Compound & Space group & Theory & Bulk modulus [GPa] \\
\hline
BaMg$_2$LaCo & P4/mmm & PBEsol & 38 \\